Relaxed structures from a DFT study of these cases:
- a 2-atom In cluster on bare rutile TiO2(110)
- a single In adatom on bare rutile TiO2(110)
- a 3-atom In cluster on bare rutile TiO2(110)
- a 4-atom In cluster on bare rutile TiO2(110)
- a 5-atom In cluster on bare rutile TiO2(110)
- a 6-atom In cluster on bare rutile TiO2(110)

They can include metastable forms and reference structures, such as a clean host or a free molecule. Learned potentials proposed many of the starting structures, and made any amorphous part.

A slab (H12In4O78Ti36, net moment 2.3 μB), relaxed in PBEsol with the first 54 atoms held:
130
Lattice="10.9719 0 0 3.3121 10.4601 0 0 0 28.6" pbc="T T F"
H 0.693 0.504 2
H 3.074 2.247 2
H 5.455 3.991 2
H 7.836 5.734 2
H 10.216 7.477 2
H 12.597 9.221 2
H 6.2 1.511 2.433
O 2.484 1.582 2.391
O 4.865 3.325 2.391
H 8.581 3.255 2.433
H 10.962 4.998 2.433
O 7.245 5.068 2.391
H 2.371 6.741 2.433
O 9.626 6.812 2.391
H 4.751 8.485 2.433
O 12.007 8.555 2.391
H 7.132 10.228 2.433
O 3.415 10.298 2.391
O 6.676 0.872 3.001
O 9.057 2.615 3.001
O 11.438 4.358 3.001
O 2.846 6.102 3.001
O 5.227 7.845 3.001
O 7.608 9.588 3.001
Ti 0 0 4.27
Ti 5.486 0 4.27
O 9.032 0.152 4.27
O 4.321 1.591 4.27
Ti 2.381 1.743 4.27
Ti 7.867 1.743 4.27
O 11.413 1.895 4.27
O 6.701 3.335 4.27
Ti 4.761 3.487 4.27
Ti 10.247 3.487 4.27
O 2.821 3.639 4.27
O 9.082 5.078 4.27
Ti 1.656 5.23 4.27
Ti 7.142 5.23 4.27
O 5.202 5.382 4.27
O 11.463 6.822 4.27
Ti 4.037 6.973 4.27
Ti 9.523 6.973 4.27
O 7.583 7.125 4.27
O 2.871 8.565 4.27
Ti 6.417 8.717 4.27
Ti 11.903 8.717 4.27
O 9.964 8.869 4.27
O 5.252 10.308 4.27
O 6.676 0.872 5.538
O 9.057 2.615 5.538
O 11.438 4.358 5.538
O 2.846 6.102 5.538
O 5.227 7.845 5.538
O 7.608 9.588 5.538
O 2.399 1.744 6.311
O 4.778 3.474 6.314
O 7.167 5.222 6.316
O 9.537 6.952 6.313
O 11.933 8.715 6.316
O 3.318 10.447 6.316
Ti 1.214 0.852 7.454
Ti 3.593 2.605 7.475
Ti 5.981 4.34 7.461
Ti 11.44 4.334 7.514
Ti 2.873 6.097 7.55
Ti 8.348 6.092 7.482
Ti 10.738 7.829 7.451
O 9.563 9.416 7.543
Ti 7.63 9.579 7.523
Ti 13.11 9.586 7.487
O 8.639 0.704 7.59
Ti 6.697 0.862 7.601
O 4.735 1.026 7.565
O 11.017 2.448 7.563
O 7.125 2.769 7.584
O 2.428 4.192 7.572
O 9.509 4.516 7.583
O 4.807 5.934 7.551
O 11.889 6.259 7.576
O 7.186 7.671 7.563
Ti 5.234 7.831 7.584
O 3.29 7.999 7.579
O 5.67 9.741 7.555
Ti 9.073 2.606 7.701
O 2.381 1.723 8.848
O 4.776 3.495 8.849
O 7.158 5.211 8.868
O 9.544 6.981 8.856
O 11.895 8.715 8.86
O 3.346 10.454 8.874
O 7.616 9.58 9.546
O 6.662 0.849 9.569
O 9.08 2.615 9.626
O 11.432 4.328 9.561
O 2.904 6.118 9.597
O 5.242 7.833 9.582
Ti 2.344 1.699 10.627
Ti 4.825 3.525 10.633
Ti 1.661 5.195 10.624
Ti 9.522 6.955 10.633
Ti 11.915 8.76 10.638
Ti 0.024 0.002 10.664
Ti 7.151 5.178 10.66
Ti 5.399 0.122 10.84
Ti 6.47 8.592 10.763
O 9.063 0.116 11.027
O 4.284 1.652 11.025
Ti 7.884 1.715 11.046
O 6.687 3.321 11.037
O 2.846 3.609 11.03
O 11.479 6.825 11.014
O 7.626 7.083 10.993
O 11.451 1.874 11.076
Ti 10.217 3.466 11.08
O 9.098 5.118 11.072
O 5.233 5.361 11.062
Ti 4.02 6.978 11.136
O 2.837 8.573 11.063
O 10.018 8.784 11.14
O 5.267 10.319 11.108
O 6.647 0.783 12.126
O 5.274 7.901 12.147
O 7.642 9.58 12.139
O 9.054 2.599 12.159
O 11.533 4.418 12.158
O 2.803 6.044 12.202
In 2.499 3.863 13.367
In 11.741 6.473 13.361
In 9.543 9.462 13.538
In 5.77 9.726 13.518

A slab (H12In4O78Ti36, net moment 2.4 μB), relaxed in rev-vdW-DF2 with the first 54 atoms held:
130
Lattice="10.9719 0 0 3.3121 10.4601 0 0 0 28.6" pbc="T T F"
H 0.693 0.504 2
H 3.074 2.247 2
H 5.455 3.991 2
H 7.836 5.734 2
H 10.216 7.477 2
H 12.597 9.221 2
H 6.2 1.511 2.433
O 2.484 1.582 2.391
O 4.865 3.325 2.391
H 8.581 3.255 2.433
H 10.962 4.998 2.433
O 7.245 5.068 2.391
H 2.371 6.741 2.433
O 9.626 6.812 2.391
H 4.751 8.485 2.433
O 12.007 8.555 2.391
H 7.132 10.228 2.433
O 3.415 10.298 2.391
O 6.676 0.872 3.001
O 9.057 2.615 3.001
O 11.438 4.358 3.001
O 2.846 6.102 3.001
O 5.227 7.845 3.001
O 7.608 9.588 3.001
Ti 0 0 4.27
Ti 5.486 0 4.27
O 9.032 0.152 4.27
O 4.321 1.591 4.27
Ti 2.381 1.743 4.27
Ti 7.867 1.743 4.27
O 11.413 1.895 4.27
O 6.701 3.335 4.27
Ti 4.761 3.487 4.27
Ti 10.247 3.487 4.27
O 2.821 3.639 4.27
O 9.082 5.078 4.27
Ti 1.656 5.23 4.27
Ti 7.142 5.23 4.27
O 5.202 5.382 4.27
O 11.463 6.822 4.27
Ti 4.037 6.973 4.27
Ti 9.523 6.973 4.27
O 7.583 7.125 4.27
O 2.871 8.565 4.27
Ti 6.417 8.717 4.27
Ti 11.903 8.717 4.27
O 9.964 8.869 4.27
O 5.252 10.308 4.27
O 6.676 0.872 5.538
O 9.057 2.615 5.538
O 11.438 4.358 5.538
O 2.846 6.102 5.538
O 5.227 7.845 5.538
O 7.608 9.588 5.538
O 2.399 1.741 6.319
O 4.781 3.473 6.323
O 7.17 5.22 6.326
O 9.538 6.95 6.323
O 11.932 8.714 6.325
O 3.319 10.445 6.326
Ti 1.206 0.861 7.475
Ti 3.587 2.614 7.492
Ti 5.977 4.348 7.484
Ti 11.435 4.343 7.532
Ti 8.342 6.1 7.504
Ti 10.73 7.838 7.473
Ti 7.624 9.586 7.542
Ti 13.105 9.59 7.507
O 8.642 0.703 7.616
Ti 6.693 0.867 7.636
O 4.737 1.025 7.588
O 11.019 2.446 7.59
O 7.127 2.768 7.612
O 2.429 4.189 7.591
O 9.509 4.514 7.611
O 4.809 5.93 7.577
Ti 2.868 6.101 7.575
O 11.888 6.257 7.597
O 7.188 7.67 7.584
Ti 5.232 7.836 7.619
O 3.289 7.998 7.6
O 9.564 9.414 7.568
O 5.671 9.74 7.577
Ti 9.071 2.609 7.754
O 2.385 1.722 8.878
O 4.774 3.492 8.88
O 7.159 5.214 8.905
O 9.543 6.982 8.891
O 11.897 8.713 8.892
O 3.346 10.452 8.906
O 6.667 0.845 9.615
O 11.437 4.332 9.606
O 2.896 6.112 9.639
O 5.244 7.837 9.625
O 7.615 9.575 9.589
O 9.084 2.614 9.678
Ti 0.023 0 10.704
Ti 2.352 1.695 10.665
Ti 4.825 3.513 10.671
Ti 1.658 5.193 10.684
Ti 7.152 5.184 10.705
Ti 9.52 6.963 10.678
Ti 11.911 8.756 10.68
Ti 6.462 8.604 10.823
Ti 5.412 0.092 10.896
O 9.06 0.117 11.082
O 4.289 1.641 11.073
Ti 7.885 1.717 11.112
O 11.454 1.875 11.13
O 6.692 3.322 11.087
O 2.849 3.607 11.085
O 9.101 5.118 11.125
O 5.228 5.357 11.111
O 11.474 6.829 11.081
O 7.623 7.086 11.054
O 2.837 8.571 11.115
Ti 10.225 3.469 11.156
Ti 4.015 6.969 11.201
O 10.009 8.798 11.183
O 5.264 10.311 11.162
O 6.643 0.8 12.202
O 9.058 2.599 12.241
O 11.538 4.411 12.24
O 5.27 7.888 12.222
O 7.633 9.586 12.213
O 2.806 6.045 12.283
In 2.556 3.82 13.452
In 11.723 6.478 13.46
In 5.712 9.703 13.621
In 9.514 9.552 13.693

A slab (H12In4O78Ti36, net moment 2.3 μB), relaxed in PBEsol with the first 54 atoms held:
130
Lattice="10.9719 0 0 3.3121 10.4601 0 0 0 28.6" pbc="T T F"
H 0.693 0.504 2
H 3.074 2.247 2
H 5.455 3.991 2
H 7.836 5.734 2
H 10.216 7.477 2
H 12.597 9.221 2
H 6.2 1.511 2.433
O 2.484 1.582 2.391
O 4.865 3.325 2.391
H 8.581 3.255 2.433
H 10.962 4.998 2.433
O 7.245 5.068 2.391
H 2.371 6.741 2.433
O 9.626 6.812 2.391
H 4.751 8.485 2.433
O 12.007 8.555 2.391
H 7.132 10.228 2.433
O 3.415 10.298 2.391
O 6.676 0.872 3.001
O 9.057 2.615 3.001
O 11.438 4.358 3.001
O 2.846 6.102 3.001
O 5.227 7.845 3.001
O 7.608 9.588 3.001
Ti 0 0 4.27
Ti 5.486 0 4.27
O 9.032 0.152 4.27
O 4.321 1.591 4.27
Ti 2.381 1.743 4.27
Ti 7.867 1.743 4.27
O 11.413 1.895 4.27
O 6.701 3.335 4.27
Ti 4.761 3.487 4.27
Ti 10.247 3.487 4.27
O 2.821 3.639 4.27
O 9.082 5.078 4.27
Ti 1.656 5.23 4.27
Ti 7.142 5.23 4.27
O 5.202 5.382 4.27
O 11.463 6.822 4.27
Ti 4.037 6.973 4.27
Ti 9.523 6.973 4.27
O 7.583 7.125 4.27
O 2.871 8.565 4.27
Ti 6.417 8.717 4.27
Ti 11.903 8.717 4.27
O 9.964 8.869 4.27
O 5.252 10.308 4.27
O 6.676 0.872 5.538
O 9.057 2.615 5.538
O 11.438 4.358 5.538
O 2.846 6.102 5.538
O 5.227 7.845 5.538
O 7.608 9.588 5.538
O 2.4 1.732 6.317
O 4.782 3.471 6.315
O 7.165 5.211 6.313
O 9.554 6.95 6.314
O 11.928 8.694 6.314
O 3.338 10.446 6.315
Ti 1.209 0.861 7.476
Ti 3.596 2.6 7.473
Ti 5.964 4.351 7.469
Ti 11.466 4.352 7.526
Ti 8.354 6.086 7.463
O 7.198 7.671 7.539
Ti 10.737 7.84 7.469
O 9.574 9.412 7.545
Ti 7.624 9.569 7.507
Ti 13.122 9.571 7.468
O 8.636 0.694 7.553
Ti 6.699 0.862 7.591
O 4.742 1.021 7.574
O 11.014 2.435 7.564
Ti 9.063 2.595 7.555
O 7.123 2.762 7.576
O 2.429 4.186 7.559
O 9.504 4.503 7.586
O 4.815 5.93 7.568
O 11.885 6.248 7.592
Ti 5.238 7.828 7.58
O 3.3 7.996 7.586
O 5.685 9.746 7.573
Ti 2.863 6.086 7.686
O 2.391 1.751 8.856
O 4.78 3.489 8.864
O 7.161 5.219 8.855
O 9.523 6.978 8.862
O 11.917 8.714 8.86
O 3.317 10.443 8.858
O 6.685 0.838 9.587
O 9.046 2.548 9.6
O 11.489 4.324 9.552
O 2.888 6.081 9.608
O 5.282 7.845 9.564
O 7.651 9.553 9.552
Ti 2.391 1.777 10.639
Ti 7.141 5.157 10.636
Ti 9.561 6.961 10.635
Ti 11.981 8.691 10.648
Ti 3.3 10.407 10.649
Ti 10.354 3.382 10.662
Ti 4.794 3.494 10.655
Ti 5.471 0.083 10.771
Ti 6.361 8.804 10.785
O 4.303 1.585 10.979
O 11.456 1.839 10.989
O 2.862 3.585 11.048
O 9.105 5.076 11.034
O 11.45 6.82 11.012
Ti 4.042 6.913 11.026
O 2.902 8.559 11.035
O 5.267 10.35 10.989
O 9.074 0.102 11.083
Ti 7.933 1.744 11.133
O 6.694 3.312 11.058
Ti 1.677 5.218 11.066
O 5.262 5.341 11.06
O 7.641 7.024 11.122
O 10.026 8.806 11.109
O 11.39 4.317 12.111
O 2.869 6.085 12.144
O 5.314 7.853 12.13
O 6.665 0.771 12.171
O 9.094 2.69 12.177
O 7.666 9.477 12.163
In 9.57 4.593 13.289
In 7.039 7.526 13.346
In 9.678 9.394 13.362
In 9.148 6.893 15.426

A slab (H12In4O78Ti36, net moment 2.3 μB), relaxed in rev-vdW-DF2 with the first 54 atoms held:
130
Lattice="10.9719 0 0 3.3121 10.4601 0 0 0 28.6" pbc="T T F"
H 0.693 0.504 2
H 3.074 2.247 2
H 5.455 3.991 2
H 7.836 5.734 2
H 10.216 7.477 2
H 12.597 9.221 2
H 6.2 1.511 2.433
O 2.484 1.582 2.391
O 4.865 3.325 2.391
H 8.581 3.255 2.433
H 10.962 4.998 2.433
O 7.245 5.068 2.391
H 2.371 6.741 2.433
O 9.626 6.812 2.391
H 4.751 8.485 2.433
O 12.007 8.555 2.391
H 7.132 10.228 2.433
O 3.415 10.298 2.391
O 6.676 0.872 3.001
O 9.057 2.615 3.001
O 11.438 4.358 3.001
O 2.846 6.102 3.001
O 5.227 7.845 3.001
O 7.608 9.588 3.001
Ti 0 0 4.27
Ti 5.486 0 4.27
O 9.032 0.152 4.27
O 4.321 1.591 4.27
Ti 2.381 1.743 4.27
Ti 7.867 1.743 4.27
O 11.413 1.895 4.27
O 6.701 3.335 4.27
Ti 4.761 3.487 4.27
Ti 10.247 3.487 4.27
O 2.821 3.639 4.27
O 9.082 5.078 4.27
Ti 1.656 5.23 4.27
Ti 7.142 5.23 4.27
O 5.202 5.382 4.27
O 11.463 6.822 4.27
Ti 4.037 6.973 4.27
Ti 9.523 6.973 4.27
O 7.583 7.125 4.27
O 2.871 8.565 4.27
Ti 6.417 8.717 4.27
Ti 11.903 8.717 4.27
O 9.964 8.869 4.27
O 5.252 10.308 4.27
O 6.676 0.872 5.538
O 9.057 2.615 5.538
O 11.438 4.358 5.538
O 2.846 6.102 5.538
O 5.227 7.845 5.538
O 7.608 9.588 5.538
O 2.4 1.733 6.33
O 4.78 3.473 6.329
O 7.164 5.214 6.326
O 9.553 6.952 6.327
O 11.925 8.695 6.327
O 3.338 10.446 6.327
Ti 1.208 0.862 7.502
Ti 3.593 2.604 7.497
Ti 5.97 4.351 7.49
Ti 8.356 6.093 7.495
Ti 10.732 7.836 7.498
Ti 7.63 9.576 7.524
Ti 13.113 9.575 7.487
O 8.64 0.697 7.58
O 4.74 1.021 7.605
O 11.017 2.439 7.584
Ti 9.062 2.597 7.564
O 7.121 2.765 7.605
O 2.429 4.187 7.595
Ti 11.464 4.355 7.553
O 9.506 4.509 7.602
O 4.813 5.93 7.594
O 11.887 6.251 7.623
O 7.193 7.672 7.561
Ti 5.234 7.828 7.559
O 3.297 7.996 7.611
O 9.569 9.41 7.571
O 5.681 9.744 7.594
Ti 6.695 0.86 7.714
Ti 2.865 6.088 7.771
O 2.392 1.748 8.893
O 4.776 3.489 8.903
O 7.164 5.227 8.895
O 9.52 6.981 8.908
O 11.912 8.715 8.896
O 3.318 10.444 8.894
O 6.691 0.822 9.639
O 9.049 2.57 9.614
O 11.473 4.335 9.61
O 5.273 7.833 9.597
O 7.656 9.555 9.6
O 2.892 6.088 9.67
Ti 2.388 1.767 10.688
Ti 10.315 3.386 10.721
Ti 4.783 3.488 10.699
Ti 7.14 5.177 10.684
Ti 9.559 6.967 10.702
Ti 11.966 8.691 10.691
Ti 3.313 10.41 10.691
Ti 6.345 8.745 10.776
Ti 5.421 0.027 10.925
O 4.304 1.589 11.048
O 11.45 1.841 11.038
O 5.274 10.335 11.029
O 9.077 0.104 11.118
O 6.696 3.327 11.088
O 2.852 3.591 11.096
O 9.086 5.086 11.125
O 5.255 5.343 11.112
O 11.457 6.819 11.069
Ti 4.019 6.91 11.132
O 2.897 8.56 11.087
Ti 7.903 1.726 11.159
Ti 12.615 5.196 11.152
O 7.621 7.058 11.168
O 10.041 8.812 11.2
O 6.672 0.812 12.246
O 9.093 2.662 12.21
O 11.38 4.313 12.203
O 2.856 6.078 12.245
O 5.31 7.865 12.195
O 7.701 9.518 12.243
In 9.539 4.497 13.443
In 7.051 7.601 13.459
In 9.82 9.493 13.572
In 9.181 6.839 15.578

A slab (H12In5O78Ti36, net moment 5 μB), relaxed in r2SCAN+rVV10 with the first 54 atoms held:
131
Lattice="10.9719 0 0 3.3121 10.4601 0 0 0 28.6" pbc="T T F"
H 0.693 0.504 2
H 3.074 2.247 2
H 5.455 3.991 2
H 7.836 5.734 2
H 10.216 7.477 2
H 12.597 9.221 2
H 6.2 1.511 2.433
O 2.484 1.582 2.391
O 4.865 3.325 2.391
H 8.581 3.255 2.433
H 10.962 4.998 2.433
O 7.245 5.068 2.391
H 2.371 6.741 2.433
O 9.626 6.812 2.391
H 4.751 8.485 2.433
O 12.007 8.555 2.391
H 7.132 10.228 2.433
O 3.415 10.298 2.391
O 6.676 0.872 3.001
O 9.057 2.615 3.001
O 11.438 4.358 3.001
O 2.846 6.102 3.001
O 5.227 7.845 3.001
O 7.608 9.588 3.001
Ti 0 0 4.27
Ti 5.486 0 4.27
O 9.032 0.152 4.27
O 4.321 1.591 4.27
Ti 2.381 1.743 4.27
Ti 7.867 1.743 4.27
O 11.413 1.895 4.27
O 6.701 3.335 4.27
Ti 4.761 3.487 4.27
Ti 10.247 3.487 4.27
O 2.821 3.639 4.27
O 9.082 5.078 4.27
Ti 1.656 5.23 4.27
Ti 7.142 5.23 4.27
O 5.202 5.382 4.27
O 11.463 6.822 4.27
Ti 4.037 6.973 4.27
Ti 9.523 6.973 4.27
O 7.583 7.125 4.27
O 2.871 8.565 4.27
Ti 6.417 8.717 4.27
Ti 11.903 8.717 4.27
O 9.964 8.869 4.27
O 5.252 10.308 4.27
O 6.676 0.872 5.538
O 9.057 2.615 5.538
O 11.438 4.358 5.538
O 2.846 6.102 5.538
O 5.227 7.845 5.538
O 7.608 9.588 5.538
O 2.388 1.724 6.321
O 4.789 3.481 6.321
O 7.157 5.206 6.319
O 9.549 6.958 6.312
O 11.925 8.695 6.312
O 3.345 10.45 6.318
Ti 3.581 2.615 7.445
Ti 1.202 0.847 7.499
Ti 6.684 0.854 7.533
Ti 9.083 2.61 7.549
Ti 5.988 4.348 7.493
Ti 11.439 4.339 7.531
Ti 2.874 6.103 7.538
Ti 8.343 6.101 7.471
Ti 5.234 7.824 7.546
Ti 10.734 7.828 7.475
Ti 7.624 9.582 7.533
Ti 13.105 9.588 7.464
O 8.64 0.699 7.554
O 4.741 1.026 7.573
O 11.023 2.437 7.561
O 7.122 2.771 7.606
O 2.429 4.182 7.576
O 9.499 4.513 7.569
O 4.812 5.922 7.558
O 11.885 6.254 7.607
O 7.191 7.671 7.551
O 3.293 8.001 7.567
O 9.574 9.412 7.553
O 5.673 9.745 7.606
O 10.964 0 8.882
O 2.409 1.74 8.879
O 4.763 3.47 8.877
O 7.161 5.245 8.88
O 9.525 6.959 8.855
O 11.926 8.723 8.854
O 6.694 0.822 9.592
O 9.101 2.597 9.621
O 11.419 4.301 9.606
O 2.915 6.105 9.613
O 5.243 7.804 9.614
O 7.659 9.563 9.595
Ti 2.391 1.701 10.646
Ti 4.805 3.473 10.644
Ti 12.626 5.227 10.611
Ti 9.491 6.898 10.638
Ti 11.994 8.732 10.636
Ti 7.85 1.816 10.725
Ti 7.204 5.254 10.675
Ti 6.349 8.75 10.726
Ti 14.254 10.416 10.674
Ti 8.928 10.278 10.945
O 6.69 3.328 10.973
O 2.843 3.618 11.033
O 11.485 6.803 11.02
O 5.273 10.322 10.973
O 9.028 0.128 11.141
O 11.5 1.862 11.11
O 9.104 5.058 11.103
O 5.218 5.297 11.108
O 7.617 7.13 11.144
O 2.893 8.544 11.1
O 10.038 8.777 11.066
O 4.289 1.646 11.164
Ti 10.276 3.434 11.166
Ti 4.072 6.926 11.169
O 6.652 0.848 12.196
O 9.033 2.538 12.178
O 11.537 4.399 12.219
O 2.79 6.028 12.229
O 5.317 7.85 12.173
O 7.653 9.617 12.204
In 11.689 6.521 13.347
In 2.576 3.967 13.369
In 8.578 0.725 13.524
In 7.175 7.745 13.531
In 4.775 1.001 13.576

A slab (H12In5O78Ti36, net moment 3 μB), relaxed in r2SCAN+rVV10 with the first 54 atoms held:
131
Lattice="10.9719 0 0 3.3121 10.4601 0 0 0 28.6" pbc="T T F"
H 0.693 0.504 2
H 3.074 2.247 2
H 5.455 3.991 2
H 7.836 5.734 2
H 10.216 7.477 2
H 12.597 9.221 2
H 6.2 1.511 2.433
O 2.484 1.582 2.391
O 4.865 3.325 2.391
H 8.581 3.255 2.433
H 10.962 4.998 2.433
O 7.245 5.068 2.391
H 2.371 6.741 2.433
O 9.626 6.812 2.391
H 4.751 8.485 2.433
O 12.007 8.555 2.391
H 7.132 10.228 2.433
O 3.415 10.298 2.391
O 6.676 0.872 3.001
O 9.057 2.615 3.001
O 11.438 4.358 3.001
O 2.846 6.102 3.001
O 5.227 7.845 3.001
O 7.608 9.588 3.001
Ti 0 0 4.27
Ti 5.486 0 4.27
O 9.032 0.152 4.27
O 4.321 1.591 4.27
Ti 2.381 1.743 4.27
Ti 7.867 1.743 4.27
O 11.413 1.895 4.27
O 6.701 3.335 4.27
Ti 4.761 3.487 4.27
Ti 10.247 3.487 4.27
O 2.821 3.639 4.27
O 9.082 5.078 4.27
Ti 1.656 5.23 4.27
Ti 7.142 5.23 4.27
O 5.202 5.382 4.27
O 11.463 6.822 4.27
Ti 4.037 6.973 4.27
Ti 9.523 6.973 4.27
O 7.583 7.125 4.27
O 2.871 8.565 4.27
Ti 6.417 8.717 4.27
Ti 11.903 8.717 4.27
O 9.964 8.869 4.27
O 5.252 10.308 4.27
O 6.676 0.872 5.538
O 9.057 2.615 5.538
O 11.438 4.358 5.538
O 2.846 6.102 5.538
O 5.227 7.845 5.538
O 7.608 9.588 5.538
O 2.39 1.741 6.321
O 4.775 3.478 6.317
O 7.158 5.226 6.32
O 9.536 6.97 6.32
O 11.919 8.708 6.319
O 3.33 10.457 6.321
Ti 1.208 0.873 7.48
Ti 3.582 2.606 7.486
Ti 9.065 2.609 7.51
Ti 5.959 4.353 7.464
Ti 2.847 6.09 7.546
Ti 8.358 6.1 7.475
Ti 5.237 7.84 7.514
Ti 10.724 7.844 7.492
Ti 7.616 9.584 7.53
Ti 13.101 9.578 7.467
O 8.637 0.702 7.572
Ti 6.682 0.866 7.554
O 4.739 1.032 7.563
O 11.018 2.443 7.589
O 7.116 2.777 7.58
O 2.424 4.182 7.578
Ti 11.456 4.362 7.573
O 9.496 4.515 7.582
O 4.81 5.933 7.574
O 11.877 6.264 7.576
O 7.192 7.676 7.581
O 3.292 8.008 7.583
O 9.567 9.416 7.57
O 5.67 9.746 7.579
O 2.42 1.723 8.886
O 4.76 3.491 8.871
O 7.153 5.224 8.878
O 9.553 6.952 8.877
O 11.908 8.721 8.874
O 3.328 10.452 8.875
O 6.666 0.883 9.613
O 9.027 2.613 9.583
O 11.449 4.371 9.637
O 2.832 6.095 9.594
O 5.249 7.858 9.59
O 7.613 9.601 9.612
Ti 7.15 5.244 10.646
Ti 3.318 10.456 10.643
Ti 2.447 1.768 10.677
Ti 4.693 3.498 10.654
Ti 9.594 6.971 10.668
Ti 11.869 8.685 10.664
Ti 7.751 1.828 10.832
Ti 10.305 3.383 10.775
Ti 3.897 6.991 10.765
Ti 6.423 8.589 10.86
Ti 8.763 10.334 10.918
O 11.432 1.859 10.979
O 6.672 3.39 11.035
O 7.612 7.096 11.004
O 2.877 8.605 10.984
O 9.085 0.14 11.127
O 2.808 3.629 11.113
O 9.032 5.076 11.113
Ti 12.571 5.193 11.147
O 5.247 5.4 11.098
O 11.482 6.839 11.126
O 9.963 8.85 11.071
O 5.206 10.323 11.149
O 4.363 1.636 11.205
O 6.745 0.879 12.221
O 9.058 2.601 12.176
O 11.342 4.326 12.193
O 2.934 6.125 12.159
O 5.272 7.868 12.212
O 7.577 9.645 12.193
In 8.801 0.706 13.458
In 9.428 4.472 13.502
In 4.818 5.946 13.486
In 5.566 9.738 13.508
In 5.047 1.444 13.557

A slab (H12In5O78Ti36, net moment 4 μB), relaxed in r2SCAN+rVV10 with the first 54 atoms held:
131
Lattice="10.9719 0 0 3.3121 10.4601 0 0 0 28.6" pbc="T T F"
H 0.693 0.504 2
H 3.074 2.247 2
H 5.455 3.991 2
H 7.836 5.734 2
H 10.216 7.477 2
H 12.597 9.221 2
H 6.2 1.511 2.433
O 2.484 1.582 2.391
O 4.865 3.325 2.391
H 8.581 3.255 2.433
H 10.962 4.998 2.433
O 7.245 5.068 2.391
H 2.371 6.741 2.433
O 9.626 6.812 2.391
H 4.751 8.485 2.433
O 12.007 8.555 2.391
H 7.132 10.228 2.433
O 3.415 10.298 2.391
O 6.676 0.872 3.001
O 9.057 2.615 3.001
O 11.438 4.358 3.001
O 2.846 6.102 3.001
O 5.227 7.845 3.001
O 7.608 9.588 3.001
Ti 0 0 4.27
Ti 5.486 0 4.27
O 9.032 0.152 4.27
O 4.321 1.591 4.27
Ti 2.381 1.743 4.27
Ti 7.867 1.743 4.27
O 11.413 1.895 4.27
O 6.701 3.335 4.27
Ti 4.761 3.487 4.27
Ti 10.247 3.487 4.27
O 2.821 3.639 4.27
O 9.082 5.078 4.27
Ti 1.656 5.23 4.27
Ti 7.142 5.23 4.27
O 5.202 5.382 4.27
O 11.463 6.822 4.27
Ti 4.037 6.973 4.27
Ti 9.523 6.973 4.27
O 7.583 7.125 4.27
O 2.871 8.565 4.27
Ti 6.417 8.717 4.27
Ti 11.903 8.717 4.27
O 9.964 8.869 4.27
O 5.252 10.308 4.27
O 6.676 0.872 5.538
O 9.057 2.615 5.538
O 11.438 4.358 5.538
O 2.846 6.102 5.538
O 5.227 7.845 5.538
O 7.608 9.588 5.538
O 2.393 1.724 6.315
O 4.79 3.479 6.314
O 7.159 5.208 6.312
O 9.55 6.958 6.306
O 11.925 8.697 6.307
O 3.342 10.448 6.312
Ti 3.583 2.613 7.447
Ti 1.202 0.849 7.49
Ti 6.685 0.855 7.538
Ti 5.986 4.349 7.489
Ti 11.442 4.339 7.54
Ti 2.874 6.1 7.545
Ti 8.345 6.099 7.466
Ti 10.736 7.828 7.473
Ti 7.626 9.581 7.538
Ti 13.106 9.587 7.465
O 8.636 0.704 7.556
O 4.747 1.019 7.569
O 11.018 2.443 7.56
Ti 9.08 2.609 7.558
O 7.128 2.764 7.6
O 2.425 4.189 7.577
O 9.505 4.505 7.569
O 4.807 5.93 7.56
O 11.889 6.248 7.604
O 7.186 7.676 7.555
Ti 5.235 7.826 7.554
O 3.299 7.994 7.569
O 9.57 9.417 7.553
O 5.678 9.736 7.6
O 9.526 6.963 8.847
O 11.924 8.72 8.847
O 10.964 0 8.872
O 2.408 1.743 8.871
O 4.765 3.47 8.87
O 7.157 5.247 8.871
O 6.695 0.822 9.589
O 9.101 2.596 9.618
O 11.42 4.302 9.605
O 2.914 6.107 9.611
O 5.241 7.805 9.612
O 7.66 9.561 9.592
Ti 2.39 1.701 10.64
Ti 4.807 3.473 10.639
Ti 1.657 5.226 10.615
Ti 9.492 6.897 10.633
Ti 11.995 8.73 10.632
Ti 7.852 1.816 10.727
Ti 7.203 5.254 10.669
Ti 6.351 8.75 10.726
Ti 14.253 10.416 10.67
Ti 8.928 10.281 10.943
O 6.69 3.329 10.97
O 2.845 3.617 11.029
O 11.483 6.804 11.018
O 5.272 10.323 10.969
O 9.023 0.125 11.138
O 11.5 1.863 11.104
O 9.106 5.061 11.102
O 5.217 5.297 11.103
O 7.62 7.133 11.138
O 2.89 8.543 11.102
O 10.038 8.778 11.063
O 4.289 1.646 11.158
Ti 10.277 3.434 11.165
Ti 4.074 6.927 11.167
O 6.649 0.848 12.194
O 9.036 2.535 12.177
O 11.536 4.398 12.217
O 2.791 6.028 12.225
O 5.319 7.848 12.171
O 7.653 9.617 12.2
In 11.69 6.519 13.348
In 2.577 3.969 13.372
In 8.568 0.721 13.524
In 7.185 7.75 13.526
In 4.768 1.006 13.571
